Crystal; System; Theory; Remark; Result
clean (110) facet of W; "reaction [C5H7O2]* + Mo(C6H6)2 → [C5H7O2]Mo(C6H6)* + C6H6 at a full inhibitor layer of acetylacetone (enol) (bound by Hacac → C5H7O2* + ½ H2; 2.7 per nm²), simulation cell cross-section 1.48 nm²"; rev-vdW-DF2//r²SCAN+rVV10; "not checked against measurements; a structure isn't fully relaxed; from a constrained structure, not a true saddle"; apparent barrier (transition state vs. separated reactants) 1.71 eV
clean (0001) facet of Ru; "reaction Ru(tmm)(CO)3 → Ru(tmm)(CO)2* + CO* (Ru(tmm)(CO)3 = tricarbonyl(trimethylenemethane)ruthenium) at a full inhibitor layer of butanethiol (bound by BuSH → C4H9S* + ½ H2; 5.7 per nm²), simulation cell cross-section 1.57 nm²"; optB88-vdW//r²SCAN+rVV10; "not checked against measurements; the inhibitors move aside, over an unknown barrier; the top may be a constrained point on the way into the layer"; "apparent barrier (transition state vs. separated reactants) 4.35 eV; ΔE_TS = E_TS(with inhibitor) − E_TS(without inhibitor), best site on each surface 7.50 eV"
amorphous SiO2 with 4.1 OH per nm²; "reaction O-[C8H11O2Si]* + Hf(NMe2)4 → O-Hf(NMe2)3* + [C8H11O2Si]NMe2 (Hf(NMe2)4 = tetrakis(dimethylamido)hafnium) at a full inhibitor layer of trimethoxy(phenyl)silane (bound by SiPh(OMe)3 + H* → SiC8H11O2* + CH4O; 2.1 per nm²), 1.45 nm² cell"; r²SCAN+rVV10; "not checked against measurements; one patch of a glass that a learned potential made; the slab has a lower form"; "apparent barrier (transition state vs. separated reactants) 0.47 eV; activation energy from the adsorbed state 1.34 eV; reaction energy to the adsorbed products, relative to the separated reactants -0.33 eV; net reaction energy with reactants and products at infinite separation -0.53 eV"
amorphous HfO2 with 6.7 OH/nm²; "reaction O-H* + Hf(MeCp)2Me2 → O-Hf(MeCp)Me2* + MeCpH (Hf(MeCp)2Me2 = dimethylbis(methylcyclopentadienyl)hafnium) at a full inhibitor layer of (dimethylamino)trimethylsilane (bound by SiMe3(NMe2) + H* → SiC3H9* + C2H7N; 2.5 per nm²), less one molecule per cell,, simulation cell cross-section 1.19 nm²"; rev-vdW-DF2//r²SCAN+rVV10; "not checked against measurements; one patch of a glass that a learned potential made"; "apparent barrier (transition state vs. separated reactants) 1.81 eV; activation energy from the adsorbed state 2.70 eV; ΔE_TS = E_TS(with inhibitor) − E_TS(without inhibitor), best site on each surface 1.68 eV; reaction energy to the adsorbed products, relative to the separated reactants -0.47 eV; net reaction energy with reactants and products at infinite separation 0.01 eV"
clean TiN(100); "reaction [C5H7O2]* + Ru(C6H6)(chd) → [C5H7O2]Ru(C6H6)* + chd (Ru(C6H6)(chd) = (benzene)(1,3-cyclohexadiene)ruthenium) at a full inhibitor layer of acetylacetone (enol) (bound by Hacac → C5H7O2* + ½ H2; 3.4 per nm²), simulation cell cross-section 1.78 nm²"; optB88-vdW//r²SCAN+rVV10; "not checked against measurements; from a constrained structure, not a true saddle"; apparent barrier (transition state vs. separated reactants) 4.64 eV
amorphous Si3N4 surface with 4.3 NH2 nm⁻² and 4.3 NH nm⁻²; "reaction [C5H7O2]* + Ru(EtCp)(NC4H4) → EtCp* + [C5H7O2]Ru(NC4H4) (Ru(EtCp)(NC4H4) = (ethylcyclopentadienyl)(pyrrolyl)ruthenium) at a full inhibitor layer of acetylacetone (enol) (bound by Hacac + NH2* → C5H7O2* + NH3; 3.4 per nm²), simulation cell cross-section 1.16 nm²"; r²SCAN+rVV10; "not checked against measurements; from a constrained structure, not a true saddle; its edge-sharing tetrahedra may be unusually reactive; one patch of a glass that a learned potential made; the slab has a lower form"; "apparent barrier (transition state vs. separated reactants) 6.69 eV; activation energy from the adsorbed state 7.42 eV"
amorphous Al2O3 with 7.2 OH/nm²; "reaction [C4H10Si]H* + MoCl5 → [C4H10Si]MoCl4* + HCl at a full inhibitor layer of butylsilane (bound by SiH3(nBu) + H* → SiC4H11* + H2; 2.7 per nm²), less one molecule per cell,, simulation cell cross-section 1.11 nm²"; HSE06-D3(BJ)//r²SCAN+rVV10; "not checked against measurements; one patch of a glass that a learned potential made; the slab has a lower form"; "apparent barrier (transition state vs. separated reactants) -0.46 eV; activation energy from the adsorbed state 0.98 eV; reaction energy to the adsorbed products, relative to the separated reactants -0.97 eV; net reaction energy with reactants and products at infinite separation -0.64 eV"
clean (111) facet of Cu; "reaction Hf(NMe2)4 → Hf(NMe2)3* + NMe2* (Hf(NMe2)4 = tetrakis(dimethylamido)hafnium) at a full inhibitor layer of methanethiol (bound by MeSH → CH3S* + ½ H2; 6.1 per nm²), less one molecule per cell,, simulation cell cross-section 1.48 nm²"; optB88-vdW//r²SCAN+rVV10; "not checked against measurements; the inhibitors move aside, over an unknown barrier"; "apparent barrier (transition state vs. separated reactants) 0.06 eV; activation energy from the adsorbed state 0.69 eV; reaction energy to the adsorbed products, relative to the separated reactants -0.18 eV"